DFT results

interstitial O at the asymmetric 53° GB in hexagonal close-packed Ru with boundary planes (12 -10 -2 3)/(-4 -6 10 13), site ranked 118 of 161 from the most stable by a learned potential, 0.77 solute atoms per nm² by LAK + Landauer transport (remark: the same calculation in r2SCAN missed its lab check on pure metals' clean boundaries) → change in specific resistance relative to the clean grain boundary 0.061 fΩ m², resistance–area product (RA) 0.857 fΩ m², mean reflection probability, electrons incident from (12 -10 -2 3) grain 54.2 %, mean reflection probability, electrons incident from (-4 -6 10 13) grain 61.1 %, Landauer conductance per unit cross-sectional area 0.6728 ×10¹⁵ S/m²
F at the Σ3 (111)[1-10] symmetric tilt grain boundary (coherent twin) in fcc Cu, substituting for Cu, 1.51 solute atoms per nm² by PBEsol + Landauer transport (remark: the same calculation in r2SCAN missed its lab check on pure metals' clean boundaries; the solute hardly binds there; the solute's site lies off the boundary plane; may not be converged) → change in specific resistance relative to the clean grain boundary 0.153 fΩ m², resistance–area product (RA) 0.179 fΩ m², mean electron reflection probability 16.7 %, Landauer conductance per unit cross-sectional area 0.9286 ×10¹⁵ S/m²